The band of the symmetric C-H stretch of CH3 bonded to Si (3 modes per cell) at the reacting site before the step O-SiMe3* + TiCl4 → O-TiCl3* + SiMe3Cl (earlier: SiMe3(NMe2) binds at O-H and loses NMe2 as HNMe2) on OH-terminated α-Al$_2$O$_3$(0001) with 15.3 bridging OH nm⁻² (1.4 nm² cell) was studied in GGA-PBEsol, where its mean length of the bonds involved in the stretch equals 1.105 Å. Within HISS, the point defect F$_\text{O}$ in HfZrO$_4$ [Pc] (on the O site with 1 Hf + 2 Zr neighbours at a mean 2.11 Å, net spin 1 μB at charge 0 and 0 μB at charge -1) (remark: this method missed its lab check) is found to have a trap level E$_t$ − E$_v$ (0/-) of 6.20 eV and a trap depth E$_c$ − E$_t$ (0/-) of 0.30 eV. the reaction CF3C(O)O* → CF3CO* + O* on Ir(100) was studied in harmonic transition-state theory on optB88-vdW//rev-vdW-DF2 (remark: the same calculation in rev-vdW-DF2 missed its lab check on barriers), where its 200 °C forward rate constant, log10(k/s⁻¹) equals 7.1, its 300 °C forward rate constant, log10(k/s⁻¹) equals 8.0, its 400 °C forward rate constant, log10(k/s⁻¹) equals 8.7 and its log10 of the reverse rate constant in s⁻¹ at 300 °C, per site at unit coverages equals 6.8. the gas-phase protolysis BBr2OH + H2O → BBr(OH)2 + HBr was studied in ωB97X-D3(BJ), where its molar activation entropy from infinitely separated reactants along the singlet reaction path at 1 bar and 298 K equals -152.2 J/(mol K) and its zero-point energy of the singlet transition state relative to the separated reactants equals 0.5 kJ/mol. Within r2SCAN on r2SCAN+rVV10 geometries, an O atom (in ClMoO2; bonded to Mo, and to Si of the surface; one of 2 alike) of reacted MoO2Cl2 (split into ClMoO2 (on Si) and Cl (on Si)) on bare Si(111), with adatoms and rest atoms (2×2) (coverage 0.65 per nm²) (remark: the real surface's full reconstruction is left out; other products may be lower; less sure, as electrons probably drifted into a level that the hole pulls down) is found to have an atoms-in-molecules (AIM) charge on O with the core vacancy present and its charge counted of -0.84 e and an adsorbate Bader electron gain in the core-hole state (overstates charge transfer) of 0.47. Within HSE06 on r2SCAN geometries, an In atom (bonded to 6 O at 2.09 to 2.32 Å) in amorphous oxide with a metal composition of In:Ga:Zn = 5:1:6 (defect-free, quenched sample 6) (remark: such values missed their lab check, which had only other elements; a learned potential made the glass) is found to have a ¹¹⁵In quadrupole coupling C_Q (eQV_zz/h) of -162 MHz. A Ga atom (bonded to 4 O at 1.85 to 1.90 Å) in non-crystalline In-Ga oxide of metal composition In:Ga = 3:1 (defect-free, quenched sample 8) was studied in r²SCAN (remark: such values missed their lab check; a learned potential made the glass), where its NQCC C_Q for Ga-71 equals 21.5 MHz and its quadrupole asymmetry parameter η equals 0.11. Within r2SCAN ΔSCF on r2SCAN+rVV10 geometries, a C atom (in C5H7O2; bonded to O and 2 C; one of 2 alike) of reacted acetylacetone (enol) (split into C5H7O2 (on Y) and H (on O)) on fluorinated bixbyite Y2O3(111), with 3.1 bridging F per nm² (coverage 0.52 per nm²) (remark: not checked against measurements; other products may be lower) is found to have an initial-state part of the C 1s shift (relative to C bonded to O and 2 C in gaseous Hacac, C-O 1.25 Å, C-C 1.43 to 1.50 Å) of 0.20 eV. Within harmonic transition-state theory on optB88-vdW//rev-vdW-DF2, the decomposition of WOF$_4$* to WOF$_3$* + F* over silicon-terminated tetragonal WSi$_2$(112) with preadsorbed hydrogen (7.2 atoms/nm²) (1.24 nm² cell) (remark: the same calculation in rev-vdW-DF2 missed its lab check on clean surfaces' barriers; the barrier may be too high, as the path starts above the reactants' lowest state; the layer rearranges into a higher form than its reference, and a lower one may exist; may be too fast, as any rise to the separated fragments isn't counted) is found to have a 200 °C forward rate constant, log10(k/s⁻¹) of 5.3, a 300 °C forward rate constant, log10(k/s⁻¹) of 6.5 and a 400 °C forward rate constant, log10(k/s⁻¹) of 7.4. Within rev-vdW-DF2, the decomposition of CH$_3$C(CH$_2$)N* into CH$_3$C(CH)N* and H* over Ni/Si-terminated NiSi(010) (lattice constants ordered b < a < c) (remark: not checked against measurements) is found to have a surface reaction energy ΔE, each adsorbate in its own cell of 0.14 eV. A surface Zn atom (bonded to 3 S, and to Cl of the adsorbate; 2.0 Å below the adsorbate-free surface's top heavy atom) beside reacted HCl (split into Cl (on Zn) and H (on S)) on zinc-blende ZnS(110), with one H2S for each top Zn, a third of them split into SH and H (coverage 0.82 per nm²) was studied in HSE06 ΔSCF on r2SCAN+rVV10 geometries (remark: its lab check passed, but had no case like this; the surface is metastable, as it has a lower form; other products may be lower), where its Zn 2p3/2 chemical shift referenced to the substrate's own Zn 2p3/2 line equals -0.22 eV. hydrogen interstitial defect in amorphous In-Sn-Zn oxide of metal composition In:Sn:Zn = 1:1:1 (150-atom sample no. 4, Fermi level at the conduction band minimum, against ½H2) was studied in r²SCAN (remark: a learned potential made the glass; not checked against measurements; the trap may ionise in a larger cell), where its energy of formation at the most favourable site as a hydroxyl group with two neighbouring trapped electrons (charge -1) equals 0.48 eV.